Computed values

[revPBE] monoclinic HfNbS₈V₂ (P2/m, #10) (remark: doubtful: the cells may be in different spin or electronic states, so their differences needn't come from the stated change): mean density of states in a window of roughly ±0.4 eV centred on EF = 0.617 states/eV per atom
[DFT (PBEsol)] orthorhombic ordered TaW₀.₅Mo₀.₅Al₆ (Pmmm, #47), shear strain of +1.5% between the [001] and [010] directions (remark: doubtful): mean density of states in a window of roughly ±0.4 eV centred on EF = 0.373 states/eV per atom
[DFT (PBE)] tetragonal Ca₆PbSr (P4/mmm, #123) (remark: doubtful: it includes the strain energy of another functional's geometry): E_form = -0.14 eV per atom
[DFT (LDA)] trigonal ordered Sn₁.₅Si₁.₅C (P3m1, #156): D_calc = 4.586 g/cm3, mean NN distance = 2.265 Å, a-axis lattice constant = 3.911 Å, unit cell dimension c = 12.69 Å, d_avg (Sn site to first-shell neighbours) = 2.384 Å
[MACE-MPA-0 (machine-learned potential)] monoclinic BGa₂InN₄ (Cm, #8): V/N = 11.0 A^3/atom
[GW (G₀W₀@PBE)] HfSSe (P3m1), -1.5% uniaxial strain along [1-100]: calculated minimum direct energy gap = 2.246 eV
[DFT (PBEsol)] D023 HfAl3 (I4/mmm): mean density of states in a window of roughly ±0.2 eV centred on EF = 0.289 states/eV per atom
[PET-OMat-S+D3(BJ) (machine-learned potential)] ZrGeTe (P4/nmm), -1.2% uniaxial strain along [001]: E_strained − E_unstrained = 1.418 meV per atom, uniaxial stress (+ tensile, − compressive) = -1.808 GPa
[MACE-MPA-0 (machine-learned potential)] tetragonal BaBiMnP (I4/mmm, #139) (remark: not the ground state): stiffness matrix element C44 = 22.78 GPa
[GFN1-xTB (tight binding)] orthorhombic CoNi₂Si₆ (Immm, #71), (001) plane strained biaxially by -1%: E_strained − E_unstrained = 1.293 meV per atom, average in-plane stress (σxx + σyy)/2 (tensile > 0) = -1.624 GPa
[HSE06@PBE] Ga4Al4P3As5 (Pm), +0.8% uniaxial strain along [010]: calculated minimum direct energy gap = 1.770 eV
[DFT (PBEsol)] HfTi3O8 (P-4m2): V/N = 11.9 A^3/atom
[PET-OMAD-S (machine-learned potential)] SiSn (Pmma): Debye temperature from elastic constants = 260.9 K
[DFT (LDA)] PbCaZr2O6 (I-42m): direction-averaged hole mass mh (harmonic mean) = 1.159 m0
[MACE-MPA-0 (machine-learned potential)] trigonal ordered In₀.₅Al₀.₅P₀.₅Sb₀.₅ (P3m1, #156): E_form = -0.24 eV per atom
[DFT (r2SCAN)] orthorhombic Ge₄TaTi (F222, #22): V/N = 16.0 A^3/atom